First-principles data

Calculations on Co5Ni in P4/mmm, no. 123 with DFT-r2SCAN yield a compression modulus of 200 GPa.